Task: estimate the WC result for Hf2Fe3Sn [P63/mmc].
Answer: DOS within ~0.4 eV of E_F 0.671 states/eV per atom, near-E_F spin polarization -7.24 % and largest on-site spin moment 1.735 μ_B

Q: What does optB88-vdW give for the point defect Na(Ca) in C14 Laves phase CaCd2 (substituted fraction x = 1/12)?
A: The DOS within ~0.4 eV of E_F is 0.472 states/eV per atom.

Q: What does DFT-r2SCAN give for InAu3Sn [Pmmn]?
A: The cell parameter a is 3.908 Å, the unit-cell parameter b is 5.597 Å, the lattice constant c is 9.768 Å, the calculated density is 12.81 g/cc, the average distance from each atom to its closest neighbor is 2.793 Å and the shortest interatomic distance is 2.776 Å.

Task: estimate the DFT (LDA) result for As substituting for S in Ag2HgSnS2Te2 [C2] (1 in 8).
Answer: ΔE_sub 1.09 eV

Q: What does DFT-r2SCAN give for the (10-10) surface of NbNi2Al [P63/mmc] (film 10.4 angstroms in thickness)?
A: The average distance from each atom to its closest neighbor is 2.408 Å, the z_max − z_min of the slab's atomic positions is 9.013 Å and the shortest interatomic distance is 2.345 Å.

Q: What does DFT-PBEsol give for the (100) surface of BaMgGa3 [I-4m2] (film 6.8 angstroms in thickness)?
A: The calculated energy band gap is 0.00 eV.

Q: What does MACE-MPA-0 (machine-learned potential) give for CuNiZn2Si [P2/m]?
A: The V/N is 13.9 Å3/atom.

Task: estimate the DFT-PBEsol result for the neutral point defect Te(Cl) in a sheet of SbTeCl (36-site supercell).
Answer: calculated largest eigenvalue gap in the neighborhood of the Fermi level 1.183 eV and calculated energy gap between occupied and unoccupied states 0.000 eV

Task: estimate the DFT-r2SCAN result for substitutional vanadium on the Ti site (next to 8 Rh and 4 Ti) in Ti3IrRh2 [P4/mmm] (substituted fraction x = 1/12).
Answer: cell parameter a 2.932 Å, lattice constant c 10.28 Å, ⟨d_NN⟩ (dopant site, 12-fold coordination) 2.797 Å and volume change per atom -0.205 %

Q: What does DFT-r2SCAN give for HfV2P [Cmcm]?
A: The V/N is 14.8 Å3/atom.

Task: estimate the DFT-HSE06 result for CsMgTlCl6 [P312].
Answer: cell parameter a 6.684 Å and lattice constant c 7.838 Å

Task: estimate the DFT-PBEsol result for Nb7Rh6 [R-3m] (remark: without LO-TO splitting).
Answer: highest optical phonon frequency at Γ 316 1/cm

Q: What does DFT-r2SCAN give for the point defect N(O) in Rb2PdO2 [Immm] (substituted fraction x = 1/14)?
A: The calculated largest eigenvalue gap in the neighborhood of the Fermi level is 0.979 eV and the calculated energy gap between occupied and unoccupied states is 0.979 eV.

Q: What does HSEsol give for the (010) surface of ordered Cd0.5Zn0.5O [Pna21] (film 13.7 angstroms in thickness)?
A: The electron affinity (EA) is 4.80 eV.

Q: What does BEEF-vdW give for the (001) surface of Co2Cu2Al [I4/mmm] (21.3 Å film)?
A: The total magnetic moment per atom is 0.27 μB per atom.

Q: What does DFT-r2SCAN give for In3NP2 [I-4m2]?
A: The cell parameter a is 3.975 Å and the lattice constant c is 16.65 Å.

Q: What does vdW-DF give for the neutral point defect F(i) in ordered K0.4Li0.6Br [C2/m] (30-atom cell, chemical potentials of the pure elements) (remark: doubtful: it includes the strain energy of another functional's geometry)?
A: The formation energy E_f is -1.69 eV.

Q: What does rVV10 give for an isolated sheet of HfSTe [P3m1] (number of layers: 3)?
A: The electron work function is 4.75 eV.

Q: What does N12 give for MoAl5 [P6322]?
A: The DOS within ~0.4 eV of E_F is 0.207 states/eV per atom.

Task: estimate the N12 result for Sc5Co4Sn [P4/mmm] (remark: doubtful).
Answer: total magnetic moment per atom 0.03 μB per atom

Task: estimate the HISS+SOC result for the (010) surface of WRuCu2Al6 [Amm2] (film 6.4 angstroms in thickness).
Answer: calculated energy band gap 0.00 eV

Task: estimate the SevenNet-0 (machine-learned potential) result for the (110) surface of RuRh3 [P4/mmm] (film 7.5 angstroms in thickness).
Answer: γ_surf 2.05 J/m2

Q: What does DFT (LDA) give for the neutral point defect Fe(Cr) in KFeCr2O8 [C2/m] (36-site supercell) (remark: not the ground state; doubtful: the moment doesn't fit the electron count, so bands are partly filled on this k-mesh)?
A: The total magnetic moment per cell is 16.79 μ_B and the largest on-site spin moment is 3.919 μ_B.

Q: What does SCAN+rVV10 give for the neutral point defect V(Pt) in SrCaPt [F-43m] (48-site supercell) (remark: doubtful: the moment doesn't fit the electron count, so bands are partly filled on this k-mesh)?
A: The calculated energy gap between occupied and unoccupied states is 0.000 eV.

Q: What does BLYP give for Bi substituting for Sn in Zn2SnSiN4 [I-4] (1 in 5)?
A: The total magnetic moment per cell is 0.925 μ_B and the largest on-site spin moment is 0.140 μ_B.

Q: What does DFT-r2SCAN give for the point defect B(Si) (site 4 of 5) in Ge2Si5C [Cm] (substituted fraction x = 1/30)?
A: The cell parameter a is 9.218 Å, the unit-cell parameter b is 3.635 Å, the lattice constant c is 8.887 Å, the ⟨d_NN⟩ (dopant site, 2-fold coordination) is 1.875 Å and the volume change per atom is -1.483 %.

Task: estimate the HISS result for Mn2CoBi3S6 [C2/m].
Answer: DOS within ~0.4 eV of E_F 0.260 states/eV per atom, near-E_F spin polarization 51.91 % and largest on-site spin moment 4.227 μ_B

Task: estimate the DFT-r2SCAN result for the (110) surface of BaAu2 [I41/amd] (film 4.7 angstroms in thickness).
Answer: γ_surf 0.54 J/m2

Q: What does DFT-HSE06 give for Ti5Sn3 [P63/mcm]?
A: The DOS within ~0.4 eV of E_F is 0.507 states/eV per atom.

Task: estimate the DFT-HSE06 result for O substituting for F (next to 1 Co and 2 Mg) in MgCoF4 [Cmmm] (under +1% of biaxial strain in the (001) plane ({001} on the underlying tetragonal axes), 12.5% O).
Answer: calculated energy gap between occupied and unoccupied states 2.795 eV and total magnetic moment per cell 7 μ_B

Q: What does DFT-r2SCAN give for the (110) surface of TaMn4Al3 [P4/mmm] (6.3 Å film)?
A: The γ_surf is 1.77 J/m2.

Q: What does DFT-r2SCAN give for the neutral point defect V(Pt) (site 1 of 3) in Y2Pt4Al3Ge [P-4m2] (30-site supercell)?
A: The DOS within ~0.4 eV of E_F is 0.437 states/eV per atom.